First-principles data

1. orthorhombic CaTiO3(010) grown on β-In2S3(001): r²SCAN+rVV10 interfacial work of separation 1.11 J/m^2, smallest cross-interface atomic separation 2.20 Å, interface dipole barrier -2.47 eV
2. monoclinic ZrO2(11-1) grown on monoclinic YTaO4(11-1): r²SCAN+rVV10 interfacial work of separation 2.25 J/m^2, smallest cross-interface atomic separation 1.91 Å, interface dipole barrier -0.182 eV
3. fcc Al(100) grown on tetragonal FeGa3(001): r²SCAN+rVV10 (remark: this method failed a lab check: work of separation) interfacial work of separation 2.20 J/m^2
4. Ni(111) on MgTiO3(10−14) (ilmenite structure): r²SCAN+rVV10 (remark: this method failed a lab check: a work of adhesion's change between two substrates) interfacial work of separation 1.24 J/m^2, interfacial work of adhesion (bounded above by 2γ of the metal) 1.24 J/m^2, contact angle 120 degrees